Simulation summary

compound & space group & system & method & remark & result \\
\hline
Ge1 Te4 Y4 & C2/m, #12 & V_Y defect, 4i site, fractional coordinates 0.41, 0, 0.09, growth regime where this defect forms most readily & r²SCAN+rVV10 with HSE06 band edges & further charges may be stable & formation energy at the VBM for charge state +1 2.98 eV; formation energy at the VBM for charge state -1 3.27 eV; formation energy at the VBM for charge state -2 3.38 eV; formation energy at the VBM for charge state -3 3.86 eV \\
CdC10N2H8I2(021) & Cmmm, #65 & terminated by 4 H over C4I & r²SCAN+rVV10 & - & direction-averaged surface stress (tensile positive) 0.1 N/m \\